Simulation summary

Formula; Space group; Case; Method; Remark; Result; lab value
TiN (titanium mononitride); Fm-3m, no. 225; (331) facet, unreconstructed, vicinal to Ti-ended (111), lowest-energy edge termination in PBEsol at midway chemical potentials, whose least coordinated atom is Ti with 3 neighbours, with 0.67 more N atoms per period than the crystal and its terraces would have; GGA-PBEsol; not checked against measurements; work function 3.84 eV; TiN (Fm-3m): work function 4.7 eV
Ir (iridium); Fm-3m, no. 225; cleavage fracture on a (111) plane decorated with Sc_Ir substitutional defects, 3.91 Sc per nm² or 1 per 4 primitive cells of the plane, neutral cell, cut between atomic planes 2.22 Å apart, with Sc on the relaxed surface after cleaving; r²SCAN; -; work function (of the face with Sc) 4.62 eV; -